With RPBE on r2SCAN geometries, we obtain for Au solute in ZrC (Fm-3m) (rich limits set by the pure elements or spontaneous vacancies, ignoring other compounds) (remark: the same calculation in r2SCAN missed its lab check) an equilibrium activation energy Q for diffusion via C vacancies in the Zr-rich limit, measured from its lowest-energy site of 3.11 eV and an equilibrium activation energy for diffusion by the C vacancy mechanism, relative to its most stable site (C-rich limit) of 3.99 eV.